Calculated properties

formula  symmetry  case  theory  remark  result
Al_Si + H near the 4H-SiC/SiO2 interface (polar faces)  -  in the 4H-SiC, 5.9 Å away from interface 1 with SiO2, Si face (0001)  HISS  one site in one model; shallow levels aren't counted  stable charge state q for all Fermi levels in the 4H-SiC gap 0.00 e
Nb4N3  I4/mmm, #139  sodium interstitial migration  DFT-r2SCAN  not checked against measurements  barrier to migration parallel to the (001) plane 2.27 eV; upper bound on the barrier to 3D long-range migration, Em 3.07 eV; dissolution energy of Na at the rate-limiting saddle point (reference: bulk sodium) 9.78 eV
titanium at the Σ9 (221)[1-10] symmetric tilt grain boundary in bcc tungsten  -  one segregated atom for every 0.90 nm² of boundary  RPBE  only its sign in r2SCAN was checked against measurements  Rice-Wang strengthening energy per solute atom (positive = strengthening, negative = embrittling), solute in its most stable site on either fracture surface -0.50 eV
gaseous Rh(cod)  -  name: (1,5-cyclooctadiene)rhodium  G0W0@ωB97X-D3(BJ)//ωB97X-D3(BJ)  not checked against measurements  ionization energy of occupied level 25, counted from the highest, degenerate levels grouped 25.5 eV
amorphous Ga-Zn-O with Ga:Zn = 1:1  -  O atom (bonded to 2 Ga and 1 Zn; 3.16 Å from the defect) at an O vacancy holding one H (charge +1; as H on metal; the missing O was bonded to 2 Ga and 1 Zn; nearest metals Ga at 1.8 Å, Zn at 2.0 Å, Ga at 3.1 Å, Ga at 3.5 Å and Zn at 3.6 Å)  HSE06 on r2SCAN geometries  such values missed their lab check; a learned potential made the glass; the sign means little, as η is near 1  ¹⁷O quadrupole coupling C_Q (eQV_zz/h) -5.04 MHz
IrSi  Pnma, #62  fluorine interstitial migration, F on the Si site with that atom kicked out in the ground state, along the fastest diffusion direction, [010]  r2SCAN+rVV10 + harmonic transition-state theory on rescaled r2SCAN geometries and vibrations  not checked against measurements; the barrier along one axis is at rougher settings; one hop wasn't confirmed by a DFT saddle, so a barrier may be higher; most of the impurity would be trapped at vacancies, so a measured diffusivity would be lower  log₁₀ D (D in m²/s) at 100 °C -13.6; log₁₀ D (D in m²/s) at 400 °C -10.9; log₁₀ D (D in m²/s) at 800 °C -9.5; activation energy for diffusion from the Arrhenius slope at 400 °C 0.45 eV; common logarithm of the diffusion frequency factor D₀ in m²/s at 400 °C -7.5
bare Pt(111)  -  ordered monolayer of the carboxylic acid C5H10O2 (R-COOH → RCOO* + ½ H2, R = butyl), 5 molecules per nm², 1 per cell  BEEF-vdW on rev-vdW-DF2 geometries  this kind of calculation missed its lab check; such changes were mostly too negative  ΔWF upon coating -2.03 eV
adsorbate-free In0.5Ga0.5As(110)  -  etch step CH2F2(g) → CH2F (on 1 As) + F (on 1 Ga) (CH2F2 breaking its C-F bond), cell area 1.46 nm²  r2SCAN+rVV10  not checked against measurements; the alloy is an ordered stand-in  adsorption energy E_ads before reaction (negative = exothermic) -0.41 eV; energy of reaction (infinitely separated reactants to product) -0.99 eV
adsorbate-free Ru(0001)  -  C atom (bonded to O and Co) of intact adsorbed Co(CO)3(NO), adsorbed at an areal density of 0.99/nm²  r2SCAN+rVV10  partly dissociated, with a bond stretched by over 18%  bond distance R(C–O) 1.14 Å; bond distance R(C–Co) 1.75 Å; height above the topmost non-hydrogen atom of the adsorbate-free surface 3.8 Å
Ta4N5  I4/m, #87  niobium on the tantalum site  RPBE on r2SCAN geometries  not checked against measurements  solution energy of Nb relative to bulk Nb and bulk Ta -0.01 eV
amorphous In-Ga-Zn oxide (In:Ga:Zn = 5:1:3)  -  Ga atom (bonded to 5 O; 3.53 Å from the defect) at an O vacancy holding one H (charge +1; as H on metal; the missing O was bonded to 2 In and 2 Zn; nearest metals In at 1.9 Å, Zn at 2.0 Å, Zn at 2.4 Å, In at 2.6 Å and Ga at 3.5 Å)  DFT-r2SCAN  not checked against measurements; a learned potential made the glass; without the cell's charged background, about 0.2 eV higher per unit of positive charge; with the core hole its sign may differ  initial-state gallium 1s core-electron binding energy minus its mean value in the film without defects -0.03 eV; initial-state Ga 1s core-level binding energy shift relative to the same atom in the defect-free structure 0.23 eV
the reaction CHC(O)O* + O* → CC(O)O* + OH* on Ir(100)  -  -  r2SCAN+rVV10//rev-vdW-DF2  the same calculation in rev-vdW-DF2 missed its lab check  barrier height from the separately adsorbed reactants 0.77 eV
wurtzite GaN  P63mc, #186  cerium on the gallium site, charge state +1, free-carrier scattering neglected, defect concentration 1 × 10²⁰ cm⁻³, directionally averaged  PBEsol (partly with r2SCAN force constants) + T-matrix and Boltzmann transport  the same calculation in r2SCAN missed its lab check on dopants that give free carriers  lattice thermal conductivity κL at 300 K in the mass-only approximation for defect scattering 137 W m⁻¹ K⁻¹
non-crystalline In–Ga–Zn oxide with [In]:[Ga]:[Zn] = 1:2:1  -  Zn atom (bonded to 5 O at 1.93 to 2.18 Å), melt-quench model no. 8, without defects  DFT-r2SCAN  such values missed their lab check; a learned potential made the glass  ⁶⁷Zn C_Q -17.4 MHz; electric field gradient asymmetry parameter 0.48
β-Si3N4(10-10) surface with NH2 and NH densities of 4.5 and 4.5 per nm², after 4.5 HF per nm² were adsorbed  -  removal of one surface atom as NH3(g), 1.32 nm² supercell  rev-vdW-DF2//r2SCAN+rVV10  not checked against measurements; an upper bound  lowest-energy removal cost among the sites examined, any ligands taken off the surface 0.48 eV
amorphous Ga-Zn-O with Ga:Zn = 1:2  -  Zn atom (bonded to 3 O and 1 H; to 4 O without the defect; 1.76 Å from the defect) at an O vacancy with one H 3.9 Å away (charge -1; as H on metal; the missing O was bonded to 1 Ga and 3 Zn; the metals nearest to the vacant site are Zn at 1.5 Å, Zn at 1.6 Å, Zn at 1.8 Å, Zn at 2.0 Å and Zn at 3.3 Å)  LAK on r2SCAN geometries  such values missed their lab check; a learned potential made the glass; metals trap two of the electrons, and in HSE06 such forms are almost never as stable as charge +1  ⁶⁷Zn C_Q -24.0 MHz
pyridine molecules on clean TiC(100)  -  molecular adsorption, coverage 0.82 nm⁻²  rev-vdW-DF2  the same calculation in r2SCAN+rVV10 missed its lab check  E_ads (negative for stable adsorption) -0.96 eV
bare Au(111)  -  ordered monolayer of the phosphonic acid C4H11O3P (R-PO(OH)2 → RPO3* + H2, R = butyl), 3.92 molecules per nm², 2 per cell  optB88-vdW on rev-vdW-DF2 geometries  not checked against measurements; without the herringbone reconstruction  per-molecule reaction energy ΔEr (from the uncoated surface and gaseous reactant, ΔEr < 0 favorable) 0.76 eV
Sr5Ti4O13 in the Ruddlesden-Popper structure with 2 substitutional Ca on the Sr sublattice per 2-formula-unit cell  -  lowest arrangement found, stress-free, space group Cc, the ideal Ruddlesden-Popper cell's axes a ≤ b  DFT (LDA)  the same calculation in r2SCAN+rVV10 missed its lab check; the cell is polar, so this may be a frozen ferroelectric's response  ω_soft (E ∥ a) 77 cm⁻¹; b-axis soft-mode frequency 77 cm⁻¹; soft-mode frequency along the c axis 178 cm⁻¹; relative weight of the soft mode in the phonon part of the permittivity (E ∥ a) 0.11; relative weight of the soft mode in the phonon part of the permittivity (E ∥ b) 0.11; proportion of the ionic dielectric response along c arising from the soft phonon 0.12
sinoite (Si2N2O)  -  molybdenum at an interstitial site, in the energetically most favorable arrangement on its migration route  DFT-PBEsol  a rival form or path lies close; the supercell may bias an open shell's anisotropy; not checked against measurements  lowest principal elastic dipole moment at charge +2 and EF = Ev (positive sign: defect expands the lattice) -10.0 eV; middle of the three eigenvalues of the elastic dipole P, charge state q = +2, Fermi level pinned at the VBM, P > 0 for expansion -3.7 eV; largest eigenvalue of the defect force-dipole tensor at charge +2, with the Fermi level at the valence band edge (positive when the defect expands the lattice) 0.9 eV
the first intermediate in the aqueous cleavage of the Si-Si bond of SiF3-SiH2OH (a cluster model of silicon) by HF2⁻  -  3 further explicit waters, etchant at 1 mol/L, associative path; at this point: adduct  B3LYP-D4/C-PCM  -  Si–Si distance to the leaving group 2.343 Å
non-crystalline In–Ga–Zn oxide with [In]:[Ga]:[Zn] = 4:2:3  -  O atom (bonded to 2 In and 2 Zn; 3.21 Å from the defect) at an O vacancy holding one H (charge -1; as H on metal; the missing O was bonded to 1 In, 1 Ga and 1 Zn; nearest metals Ga at 1.8 Å, Zn at 2.5 Å, In at 2.6 Å, Zn at 3.0 Å and In at 3.5 Å)  LAK on r2SCAN geometries  such values missed their lab check; a learned potential made the glass; it may ionize in a larger cell; metals trap two of the electrons, and in HSE06 such forms are almost never as stable as charge +1  ¹⁷O quadrupole coupling C_Q (eQV_zz/h) -2.35 MHz
a-Al2O3 (7.2 F/nm²)  -  surface Al atom (bonded to F and 3 O, and to C of the adsorbate; 1.4 Å below the adsorbate-free surface's top heavy atom) beside intact adsorbed GaEt3, adsorbed at an areal density of 0.90/nm²  r2SCAN+rVV10  one small patch, and a learned potential made the glass; the surface is metastable, as it has a lower form; a bond of the surface opens  bond distance R(Al–F) 1.80 Å; distance from Al to its nearest bonded O neighbour 1.89 Å; largest bond length d(Al–O) 1.94 Å; Al–C bond length to the adsorbate 2.07 Å
wurtzite ZnO with Mn on 33.3% of the cation sites  -  stress-free, one quasi-random Zn32Mn16O48 cell  r2SCAN+rVV10  not checked against measurements; an electronic state is unsure  a-axis lattice constant 3.273 Å; lattice parameter c 5.253 Å
Ti-substituted Pca2₁ ZrO2, 12.5% of cation sites  -  (111) thin film, in-plane biaxial strain -2%, one Zr28Ti4O64 quasirandom supercell, homogeneous ferroelectric switching along the polar/spacer layer-exchange path  r2SCAN+rVV10  this method missed its lab check; real films switch at far lower fields  intrinsic coercive field for forward switching, from the steepest slope of the energy path 7.8 MV/cm; backward intrinsic coercive field (maximum-slope estimate from the switching path) 6.8 MV/cm
4H-SiC  -  silicon-on-carbon antisite defect complexed with boron on the carbon site, 4H polytype, charge 0, spin 1/2, on the quasi-cubic site of C and the quasi-cubic site of C, about C1 symmetry, nucleus: B with 4 Si at 1.92 to 1.98 Å, part of the defect and with the most spin  DFT-HSE06  in a test radical the isotropic part was over 25% off the all-electron value  isotropic ¹¹B hyperfine coupling constant 20.9 MHz; A_dip(¹¹B) (A∥ = A_iso + 2A_dip) 16.3 MHz
sphalerite ZnTe  -  molybdenum on the zinc site  DD-RSH-CAM  spin-orbit coupling matters here, and is left out; less sure for a partly filled d or f shell; a charge may not be stable  (2+/+) CTL above the VBM 0.29 eV; (2+/+) CTL below the CBM 2.52 eV; (−/2−) CTL above the VBM 2.65 eV; (−/2−) CTL below the CBM 0.15 eV
amorphous In-Zn-O with In:Zn = 1:1  -  Zn atom (bonded to 4 O; 2.33 Å from the defect) at interstitial H (charge -1; as a hydroxyl; nearest metals In at 2.2 Å, Zn at 2.3 Å, Zn at 2.3 Å, Zn at 2.5 Å and Zn at 2.8 Å)  HSE06 on r2SCAN geometries  such values missed their lab check; a learned potential made the glass; it may ionize in a larger cell; metals trap two of the electrons, and in HSE06 such forms are almost never as stable as charge +1  ⁶⁷Zn C_Q 27.7 MHz
zinc-blende ZnS  -  chlorine on the sulfur site complexed with silver on the zinc site, charge 0, atom: Ag with 3 S at 2.44 Å and 1 Cl at 2.83 Å, part of the defect  r2SCAN ΔSCF  such values missed their lab check, which had only other elements  Ag 3d core-level binding energy shift relative to substitutional Ag on the Zn site in charge state -1 0.70 eV; initial-state contribution to the Ag 3d core-level shift relative to substitutional Ag on the Zn site in charge state -1 0.58 eV; final-state contribution to the Ag 3d core-level shift relative to Ag on the Zn site in charge state -1 0.12 eV
the aqueous cleavage of the Si-O bond of Si(OSiH3)3-OH (a cluster model of SiO2) by water (helped by NH4⁺)  -  3 further explicit waters, etchant at 1 mol/L, associative path  r2SCAN-D4/SMD//B3LYP-D4  this method missed its lab check; the change with temperature is unreliable  lg(k/s⁻¹) per bond from Eyring theory at 80 °C and c(etchant) = 1 mol/L -0.5
α-quartz SiO2  P3221, #154  sulfur on the oxygen site complexed with hafnium on the silicon site, charge -1, spin 1/2, about C1 symmetry, nucleus: Hf with 3 O at 1.94 to 1.97 Å and 1 S at 2.42 Å, part of the defect and with the most spin  DD-PBE0 on HSE06 geometries  this charge is never the stable one  spin density integrated over the atom's Voronoi cell 0.427 electrons
ordered Hf0.5Zr0.5O2  Pc, #7  titanium on the hafnium site complexed with aluminum on the hafnium site, polar orthorhombic phase, Hf and Zr in alternate (001) planes, charge 0, spin 1/2, about C1 symmetry, nucleus: Al with 6 O at 1.87 to 2.02 Å, part of the defect, 1.87 Å from the atom with the most spin  PBEsol on HSE06 geometries  a lower, rearranged state exists  ²⁷Al CQ -5.53 MHz; spin density integrated over the atom's Voronoi cell -0.007 electrons